DFT results

Na3MnSiO4(BO3) (P21/m); r2SCAN+U; formation energy from the elements -2.41 eV atom⁻¹